DFT results

Formula  Space group  System  Theory  Remark  Result
Ca2SnF8  C2/m  on the lattice of Sr2SnF8  HSE06  -  lowest optical phonon at the zone centre (negative if imaginary) 79.13 cm⁻¹
ordered MgSe$_{0.25}$Te$_{0.75}$  R3m  -  PBEsol  -  lowest optical phonon at the zone centre (negative if imaginary) 29.06 cm⁻¹; mean electronic relative permittivity 5.464; long-wavelength refractive index (mean over directions) 2.337; birefringence (extraordinary less ordinary index) 0.001
C4 Ge2 Nb1 Si5  P3m1  -  r2SCAN  -  lowest optical phonon at the zone centre (negative if imaginary) 27.85 cm⁻¹
Al2 Au2 S3 Se1  Cm  -  r2SCAN  -  lowest optical phonon at the zone centre (negative if imaginary) 54.39 cm⁻¹
As1 S1 Sc1  P4/nmm  -  PBEsol  doubtful  lowest optical phonon at the zone centre (negative if imaginary) -123.7 cm⁻¹
Co1 Cu2  P$\bar{3}$m1  -  PBEsol  -  lowest optical phonon at the zone centre (negative if imaginary) 104.3 cm⁻¹
SbS2  C2/m  +0.5% biaxial strain in the (001) plane  r²SCAN+D3(BJ)  -  lowest optical phonon at the zone centre (negative if imaginary) 35.24 cm⁻¹
Hf2TaNb3N6  R32  -  SevenNet-l3i5 (machine-learned potential)  -  lowest optical phonon at the zone centre (negative if imaginary) 80.69 cm⁻¹
Cr1 Hf2 Mn3  R$\bar{3}$m  -0.75% strain applied along the [1$\bar{1}$00] axis  MACE-MPA-0 (machine-learned potential)  -  lowest optical phonon at the zone centre (negative if imaginary) 128.2 cm⁻¹
CV2  P-3m1  +2.4% uniaxial strain along [11-20]  HSE06  doubtful: the cells may differ in a second way, such as a distortion that only some of them made, so their differences needn't come from the stated change  lowest optical phonon at the zone centre (negative if imaginary) 246.2 cm⁻¹
Pb2HgSn2S5  R-3m  -  PBEsol  -  lowest optical phonon at the zone centre (negative if imaginary) 35.05 cm⁻¹
Ba1 Bi2 S4  R$\bar{3}$m  -  rVV10  -  lowest optical phonon at the zone centre (negative if imaginary) 27.01 cm⁻¹